Computed values

gaseous PH(SiH3) (name: hydrido(silyl)phosphorus) was studied in PBE0-D3(BJ)//ωB97X-D3(BJ) (remark: not checked against measurements), where its vertical ionisation energy (VIE) equals 9.49 eV, its AIE (cation rearranges) equals 7.74 eV, its electron affinity at the fixed neutral geometry equals 1.59 eV, its adiabatic electron affinity (AEA) equals 1.77 eV and its vertical electron detachment energy of the anion equals 1.89 eV.

gaseous IrF2(OH) (name: difluoro(hydroxo)iridium) was studied in CCSD(T)//ωB97X-D3(BJ) (remark: not checked against measurements), where its vertical ionisation energy (VIE) equals 10.50 eV, its adiabatic ionization energy equals 9.82 eV, its electron affinity at the fixed neutral geometry equals 2.19 eV, its adiabatic electron affinity (AEA) equals 2.64 eV and its vertical electron detachment energy of the anion equals 3.02 eV.

Within PBE0-D3(BJ)//ωB97X-D3(BJ), gaseous Mo(CO)5(OH2) (name: aquapentacarbonylmolybdenum) (remark: not checked against measurements) is found to have a vertical ionisation energy (VIE) of 7.92 eV, an adiabatic ionization energy of 7.59 eV, an electron affinity at the fixed neutral geometry of 1.00 eV, an adiabatic electron affinity for forming the anion as weakly bound fragments of 1.54 eV and a VDE of the anionic complex of weakly interacting fragments of 2.56 eV.

gaseous SI2 (name: sulfur diiodide) was studied in B2GP-PLYP-D3(BJ)//ωB97X-D3(BJ) (remark: not checked against measurements), where its vertical ionisation energy (VIE) equals 8.60 eV, its electron affinity at the fixed neutral geometry equals 1.32 eV, its adiabatic electron affinity (AEA) equals 2.20 eV and its vertical electron detachment energy of the anion equals 2.88 eV.

gaseous Cu(CNMe) (name: (methyl isocyanide)copper) was studied in ωB97M-V//ωB97X-D3(BJ) (remark: not checked against measurements), where its vertical ionisation energy (VIE) equals 5.35 eV, its adiabatic ionization energy equals 5.34 eV, its adiabatic electron affinity for forming the anion as weakly bound fragments equals 0.89 eV and its VDE of the anionic complex of weakly interacting fragments equals 1.54 eV.

Within B2GP-PLYP-D3(BJ)//ωB97X-D3(BJ), gaseous Sn(SiH3)3 (name: tris(silyl)tin) (remark: not checked against measurements) is found to have a vertical ionisation energy (VIE) of 7.40 eV, an adiabatic ionization energy of 6.73 eV, an electron affinity at the fixed neutral geometry of 1.71 eV, an adiabatic electron affinity (AEA) of 2.54 eV and a vertical electron detachment energy of the anion of 3.32 eV.

Within ωB97M-V//ωB97X-D3(BJ), gaseous HfI (name: hafnium monoiodide) (remark: not checked against measurements; includes a large, rough spin-orbit shift; spin-contaminated) is found to have a vertical ionisation energy (VIE) of 6.91 eV and an adiabatic ionization energy of 6.84 eV.

Within B2GP-PLYP-D3(BJ)//ωB97X-D3(BJ), gaseous NHF2 (name: difluoroamine) is found to have a vertical ionisation energy (VIE) of 12.28 eV.

gaseous CrO2(OH)2 (name: dihydroxodioxochromium) was studied in r²SCAN-D4//ωB97X-D3(BJ) (remark: not checked against measurements; the double hybrid and the other functionals disagree), where its vertical ionisation energy (VIE) equals 11.45 eV, its adiabatic ionization energy equals 10.88 eV, its electron affinity at the fixed neutral geometry equals 1.38 eV, its adiabatic electron affinity (AEA) equals 2.33 eV and its vertical electron detachment energy of the anion equals 3.13 eV.

Within PBE0-D3(BJ)//ωB97X-D3(BJ), gaseous SiMeI3 (name: triiodo(methyl)silane) (remark: not checked against measurements) is found to have a vertical ionisation energy (VIE) of 8.94 eV, an AIE (cation rearranges) of 8.85 eV, an electron affinity at the fixed neutral geometry of 0.30 eV, an adiabatic electron affinity (AEA) of 1.39 eV and a vertical electron detachment energy of the anion of 2.46 eV.

gaseous Zr(iPr)Cl3 (name: trichloro(isopropyl)zirconium) was studied in PBE0-D3(BJ)//ωB97X-D3(BJ) (remark: not checked against measurements), where its vertical ionisation energy (VIE) equals 9.12 eV, its adiabatic ionization energy equals 8.34 eV, its electron affinity at the fixed neutral geometry equals 0.64 eV, its adiabatic electron affinity (AEA) equals 1.15 eV and its vertical electron detachment energy of the anion equals 1.73 eV.

Within B2GP-PLYP-D3(BJ)//ωB97X-D3(BJ), gaseous AsH2 (name: arsenic dihydride) (remark: not checked against measurements) is found to have a vertical ionisation energy (VIE) of 9.34 eV, an electron affinity at the fixed neutral geometry of 1.11 eV, an adiabatic electron affinity (AEA) of 1.13 eV and a vertical electron detachment energy of the anion of 1.11 eV.

Within ωB97M-V//ωB97X-D3(BJ), gaseous YF (name: yttrium monofluoride) (remark: not checked against measurements) is found to have a vertical ionisation energy (VIE) of 6.68 eV and an electron affinity at the fixed neutral geometry of 0.08 eV.

gaseous ZrH(NHMe)3 (name: hydridotris(methylamido)zirconium) was studied in r²SCAN-D4//ωB97X-D3(BJ) (remark: not checked against measurements), where its vertical ionisation energy (VIE) equals 7.74 eV and its adiabatic ionization energy equals 7.42 eV.

Within r²SCAN-D4//ωB97X-D3(BJ), gaseous BCl(NMe2)2 (name: chlorobis(dimethylamino)borane) (remark: this method's mean absolute error is over its lab check's limit) is found to have a vertical ionisation energy (VIE) of 7.72 eV.

Within CCSD(T)//ωB97X-D3(BJ), gaseous TiCpCl2 (name: dichloro(cyclopentadienyl)titanium) (remark: not checked against measurements) is found to have a vertical ionisation energy (VIE) of 7.73 eV, an adiabatic ionization energy of 7.63 eV, an electron affinity at the fixed neutral geometry of 1.03 eV, an adiabatic electron affinity (AEA) of 1.33 eV and a vertical electron detachment energy of the anion of 1.65 eV.